crystal  space group  functional  result
Sr$_2$CaPd$_8$Pt  R$\bar{3}$m  r²SCAN  colour CIELAB (L*) 80; colour CIELAB (a*) 0.00; colour CIELAB (b*) 5; colour CIELAB (C*) 5
Fe$_4$(PO$_4$)$_3$(OH)$_3$  C2/c  r2SCAN+U  electrons per atom (filled shells, O 2p) 5.1; band centre from the valence band top (filled shells, O 2p) -3.07 eV
PbCl2-type BaBrCl  Pnma  r2SCAN+rVV10  bulk over shear modulus 2.99; longitudinal sound speed 2.69 km/s; transverse sound speed 1.29 km/s; mean sound speed 1.45 km/s; Debye temperature 136 K; minimum lattice thermal conductivity 0.29 W/(m K)
Ti$_6$MnBi$_2$  P$\bar{6}$2m  r²SCAN  quadrupole coupling size (Bi) 153 MHz; highest NQR line (Bi) 25.5 MHz